Computed values

compound, case, method, remark, result
(101) face of α-cristobalite (SiO2) bearing 4.9 single silanols (≡Si–OH) per square nanometre, "reaction O-SnI3* + H2O → O-SnI2(OH)* + HI (co-reactant's ligand exchange; following O-H* + SnI4 → O-SnI3* + HI; the grafted Sn is bonded to one O of the surface), cell area 1.63 nm²", r2SCAN+rVV10, this method missed its lab check on barriers; the saddle may be that of another motion, "E(TS) − E(adsorbed reactants) 1.14 eV; E(TS) − E(separated reactants) 0.26 eV; reverse barrier from an intermediate 0.24 eV; overall activation energy (maximum energy increase from any state to any later state, including desorption) 1.49 eV"
dissociation of adsorbed CH3CH2OH to adsorbed CH3CH2O and H on Ru(0001) with 2.5 preadsorbed acetylacetonate ligands per nm², "1.59 nm² cell, acac: acetylacetonate", harmonic transition-state theory on optB88-vdW//rev-vdW-DF2, "the same calculation in rev-vdW-DF2 missed its lab check on clean surfaces' barriers; the barrier may be too high, as the path starts above the reactants' lowest state", log₁₀ of the forward rate constant kf (s⁻¹) at 200 °C 5.1; log₁₀ of the forward rate constant kf (s⁻¹) at 300 °C 6.6; log₁₀ of the forward rate constant kf (s⁻¹) at 400 °C 7.7